First-principles data

Within HSE, the (100) surface of MgHf2Ni2 (P4/mbm) (14.4 Å film) is found to have a density of states within about 0.2 eV of the Fermi level of 0.571 states/eV per atom.
monoclinic HLaO2 (P21/m) was studied in MACE-MPA-0+D3(BJ) (machine-learned potential), where its bulk modulus equals 87 GPa.
Within vdW-DF2, Se substituting for As (next to 2 Al and 2 Ga) in Ga5Al3As2Sb6 (Pm) (1 in 4) (remark: doubtful) is found to have a substitution energy of -0.25 eV.
Within PET-OMat-S (machine-learned potential), tetragonal Mg2Pd (I4/mcm) (remark: without LO-TO splitting) is found to have a top optical phonon of 277 cm-1.